Simulation summary

HSEsol predicts that triclinic C18H8B2N4O4 (#2) (at p = 2 GPa) has a calculated E_gap of 0.9 eV.
SCAN+rVV10 predicts that hexagonal ZrAuSn (#194) has a calculated E_gap of 0.0 eV.
HSE03 predicts that trigonal Ni3Ag6Sn2Bi (#156) has a calculated E_gap of 0.0 eV.
DFT (r2SCAN) predicts that Cr3Ge (Fm-3m) has a calculated E_gap of 0.0 eV. Experimentally, Cr3Ge (A15, Pm-3n) has a band gap of 0 eV (a metal, no gap).
BEEF-vdW gives rhombohedral BiAlCl6 (#148) a calculated E_gap of 3.2 eV.
hybrid DFT (HSE06) predicts that orthorhombic CdS (cadmium sulphide) (#63) has a calculated E_gap of 1.2 eV. Experimentally, CdS (wurtzite, zincblende) has a band gap of 2.42 eV (300 K, direct).
DFT-LDA predicts that cubic Pb2AlNbO6 (#225) has a calculated E_gap of 2.5 eV.
PBEsol+U predicts that EuPd3B (Pm-3m) has a calculated E_gap of 0.0 eV.
DSH gives Li2N2C2SO (Pm) a calculated E_gap of 7.3 eV.
sX-LDA gives monoclinic BaCuNiF6 (#5) a calculated E_gap of 7.3 eV.
HSE12s gives orthorhombic La4PtNi2Pd (#25) a calculated E_gap of 0.0 eV.
hybrid DFT (HSE06) gives trigonal Mn2GeCl6 (#162) a calculated E_gap of 4.3 eV.